Computed values

1. Be3CuNa2P3 (#63): r²SCAN+rVV10 formation energy -0.41 eV per atom
2. Ta2H (#131): r²SCAN formation energy -0.02 eV per atom; vs experimental value: Ta2H (phase not stated): formation enthalpy = -32.6 kJ/mol (single crystal, 298 K)
3. CrYbB4 (#65): r²SCAN formation energy -0.62 eV per atom
4. TiMn3O6 (#1): r²SCAN+U formation energy -2.34 eV per atom
5. Co2(PO4)(OH) (Cc): r²SCAN formation energy -1.63 eV per atom
6. Fe3MgO6 (#146): r²SCAN formation energy -1.84 eV per atom
7. Au4Ba5P5 (#166), spin-unpolarized: GGA-PBE formation energy -0.91 eV per atom
8. Pa2CaAs4 (#122): r²SCAN formation energy -1.22 eV per atom